{"formula": "Al2Cu", "sg": "C2/c, No. 15", "xc": "HSE06", "computed band gap E_g [eV]": 0.00, "lab value": "Al2Cu (Al2Cu type, I4/mcm): band gap 0 eV (a metal, no gap)"}
{"formula": "ordered InP0.8Sb0.2", "sg": "I-4m2, No. 119", "xc": "evGW0@r2SCAN", "computed band gap E_g [eV]": 0.77}
{"formula": "zinc-blende SiGe", "sg": "F-43m", "case": "+1.5% uniaxial strain along [110]", "xc": "mBEEF", "computed band gap E_g [eV]": 0.89, "lab value": "Si0.5Ge0.5 (alloy, amorphous): optical gap 1.43 eV (film, hydrogenated a-Si,Ge:H, about 50 at.% Ge, magnetron sputtered, Tauc plot)"}
{"formula": "AlSnTe3", "sg": "P-31m, No. 162", "case": "(0001) in-plane biaxial strain of +2%, no out-of-plane cell relaxation", "xc": "HSE06", "computed band gap E_g [eV]": 0.80}
{"formula": "Sc2CuAgSe4", "sg": "Cm, No. 8", "case": "at 1.5 GPa", "xc": "PBEsol", "computed band gap E_g [eV]": 0.65}
{"formula": "Pt2NiAl", "sg": "P4/mmm", "xc": "PBEsol+DMFT", "computed band gap E_g [eV]": 0.00}
{"formula": "Ti4InSnC2", "sg": "P-6m2, No. 187", "xc": "OFR2", "computed band gap E_g [eV]": 0.00}
{"formula": "TaVC", "sg": "Cm, No. 8", "xc": "HISS", "computed band gap E_g [eV]": 0.00}
{"formula": "NbW2S4Te2", "sg": "Cm", "case": "at 3 GPa", "xc": "HSE06+D3(BJ)", "computed band gap E_g [eV]": 0.00}
{"formula": "Ta2Al", "sg": "P6_3/mmc, No. 194", "xc": "r2SCAN", "computed band gap E_g [eV]": 0.00, "lab value": "Ta2Al (P42/mnm): band gap 0 eV (metallic, no gap)"}
{"formula": "Mg4Sn3GeP8", "sg": "P1, No. 1", "xc": "DD-PBE0", "computed band gap E_g [eV]": 2.12}
{"formula": "Sr2SnI6", "sg": "C2/m, No. 12", "case": "(001) plane strained biaxially by -1.5%", "xc": "r2SCAN50", "computed band gap E_g [eV]": 5.19}
{"formula": "Zr6NiGa2", "sg": "P-62m, No. 189", "xc": "HSE06", "computed band gap E_g [eV]": 0.00}
{"formula": "CuSc3N2S2", "sg": "P-4m2, No. 115", "case": "in the CuIn3N2S2 lattice", "xc": "HSE06", "computed band gap E_g [eV]": 1.20}
{"formula": "MgIn2P2", "sg": "R-3m, No. 166", "xc": "HSE06", "computed band gap E_g [eV]": 0.00}
{"formula": "Ba2ZnAs2", "sg": "Ibam", "xc": "GLLB-SC", "computed band gap E_g [eV]": 1.63}